Calculated properties

compound, space group, method, result
tetragonal RhHfO2(BO3), "P-421m, tetragonal", r²SCAN, ρ 6.45 g/cm³; energy relative to competing phases 164 meV per atom; cohesion energy 6.38 eV/atom
trigonal FeNi2Al3, "P-3m1, trigonal", r²SCAN, ρ 5.93 g/cm³; energy relative to competing phases 33 meV per atom; cohesion energy 4.64 eV/atom; density of states at the Fermi level 0.38 per eV per atom